Simulation summary

According to r2SCAN+rVV10, Cs1 Ge1 S3 Yb1 (Cmcm, #63) has a net spin magnetisation including spin-orbit coupling of 0.11 μB per formula unit.
According to r2SCAN+rVV10, BaGa2Se4 (Cccm) has an elastic constant C$_{11}$ of 84.0 GPa, an elastic constant C$_{12}$ of 18.4 GPa, an elastic constant C$_{13}$ of 17.1 GPa, an elastic constant C$_{22}$ of 51.1 GPa, an elastic constant C$_{23}$ of 19.7 GPa and an elastic constant C$_{33}$ of 50.3 GPa.
According to r²SCAN, Co3 Mn1 N4 (I$\bar{4}$2m, #121) has a L* value of 80, a color coordinate a* of 0.00, a color parameter b* of 1 and a CIELAB chroma C* of 1.
According to r²SCAN, Zr3BBi (Cmcm) has a σ$_{abs}$/V for a small spherical nanoparticle in water at λ = 400–700 nm of 14 μm²/μm³ and a σ$_{abs}$/V for a small spherical nanoparticle in water at λ = 700–1350 nm of 5.4 μm²/μm³.